cyclo[CH(SiH3)CHCHCHCH] adsorbed on Co/Si-terminated CoSi(100) | detailed balance with unit sticking on RPBE//rev-vdW-DF2 (remark: the same calculation in rev-vdW-DF2 missed its lab check on binding energies; some starts fell apart, so it may be short-lived) | log10 of the rate constant for desorption in s⁻¹ at 200 °C 11.1 | log10 of the rate constant for desorption in s⁻¹ at 300 °C 12.4 | log10 of the rate constant for desorption in s⁻¹ at 400 °C 13.2
product-side complex on the gas-phase pathway from RuO4 + Si(NH2)3 to RuO3 + Si(O)(NH2)3, doublet; second reactant: a molecular model of a K centre, which is a threefold Si with an unpaired electron; surface modeled: silicon nitride | ωB97X-D3(BJ) | scissile Ru–O bond distance 1.88 Å | Ru-O Mayer bond order (bond broken by the reaction) 0.81 | silicon–oxygen distance for the bond that the reaction forms 1.67 Å | silicon-oxygen bond order from Mayer analysis for the bond that the reaction forms 1.08
amorphous Ta2O5 film surface with an areal OH density of 4.7/nm², reaction O-H* + Hf(MeCp)2Me(OMe) → O-Hf(MeCp)2Me* + MeOH (Hf(MeCp)2Me(OMe) = methoxo(methyl)bis(methylcyclopentadienyl)hafnium), 1.27 nm² slab cell, gas phase at 10 Pa | transition-state theory on rev-vdW-DF2//r2SCAN+rVV10 (remark: this method missed its lab check on sticking probabilities; one patch of a glass that a learned potential made; the adsorbed molecule has a nearly broken bond; the slab has a lower form; with estimated vibrations) | log10 of the net rate per site in s⁻¹ at 150 °C, ignoring competing reactions 4.1 | log10 of the net rate per site in s⁻¹ at 250 °C, ignoring competing reactions 3.8 | log10 of the net rate per site in s⁻¹ at 350 °C, ignoring competing reactions 2.8 | log10 of the net rate per site in s⁻¹ at 450 °C, ignoring competing reactions 1.9
Ge vacancy near the interface of SiO2 on relaxed Si0.75Ge0.25(001), 7.9 Å into Si0.75Ge0.25 from interface 1, local environment 1 Ge + 3 Si | hybrid DFT (HSE06) (remark: one site in one model) | net spin magnetic moment in charge state +1 1 μ_B | shortest Si-Ge internuclear distance across the vacancy with the defect in charge state +1 3.34 Å | largest atomic Hirshfeld spin population, on Si, charge state +1 0.45 μ_B